Simulation summary

formula; symmetry; case; functional; result
triclinic GaAl5N3As3; P1, #1; -; DFT-PBEsol; DOS within ~0.4 eV of EF 0.177 states/eV per atom
trigonal Ta4Nb2C3; P3m1, #156; N_{C} defect (site 1 of 3), 1 in 12; MACE-MPA-0 (machine-learned potential); substitution energy -0.34 eV